Simulation summary

When the (10-11) face of intermetallic Au2In3Sn (R-3m, No. 166) (8.0 Å film) is calculated with GGA-PBEsol, the calculated band gap is 0.00 eV.
When the (110) face of tin sulfide (SnS) (Pnma, No. 62) (7.5 Å film) is calculated with WC, the electron affinity is 4.06 eV. Experiment gives SnS (Pnma) an electron affinity of 3.65 eV (single crystal, 300 K, XPS and IPES).
When a two-dimensional (2D) nanosheet of VPBr (P63mc, No. 186) (1 layer) is calculated with DFT-LDA, the density of states within about 0.2 eV of the Fermi level is 0.989 states/eV per atom, the spin polarisation near the Fermi level is -13.52 % and the largest spin moment on one atom is 0.172 μB.
When TiVO4 (Cmmm) is calculated with AM05, the net moment is 0.17 μB per atom.
When the (11-20) face of Pt2Ni2GeSi (P3m1, No. 156) (5.9 Å film) is calculated with GGA-PBEsol, the surface energy is 1.80 J/m².
When ordered PtGe0.25Si0.75 (Pm, No. 6) is calculated with GGA-PBE, the lattice constant a is 5.712 Å, the lattice constant b is 3.649 Å, the lattice constant c is 6.048 Å and the β of the conventional cell is 90.20 °.
When ordered CdS0.75Se0.25 (P3m1, No. 156) is calculated with PET-OMat-S (machine-learned potential), the volume is 27.1 Å³ per atom.
When W2MoSi6 (C2/m) is calculated with GGA-PBE (remark: without LO-TO splitting), the top optical phonon is 432 cm⁻¹.
When Sc3InGa2Al2O12 (R3, No. 146) is calculated with GGA-PBE, the density is 4.940 g/cm³, the mean distance to the nearest neighbour is 1.960 Å, the lattice constant a is 5.194 Å, the lattice constant c is 27.41 Å, the mean distance from In to its 6 nearest neighbours is 2.203 Å and the mean distance from Sc to its 6 nearest neighbours is 2.138 Å.
When a neutral Sc monovacancy in scandium tantalum indium carbide (ScTaInC) (P63mc, No. 186) (under +0.8% of biaxial strain in the (0001) plane, 32-atom cell) is calculated with GGA-PBEsol, the mean outward shift of the defect site's first shell of neighbours is 0.088 Å and the largest shift of a host atom is 0.091 Å.
We ran r²SCAN on In5GaSb3As3 (Cm, No. 8) and found that its density is 5.555 g/cm³, its mean distance to the nearest neighbour is 2.646 Å, its lattice constant a is 19.30 Å, its lattice constant b is 4.435 Å, its lattice constant c is 8.856 Å and its β of the conventional cell is 103.2 °.
We ran AIREBO (force field) on a two-dimensional (2D) nanosheet of C (Fmmm, No. 69) (2 layers) (remark: doubtful: it includes the strain energy of another functional's geometry) and found that its cleavage energy is 0.31 J/m².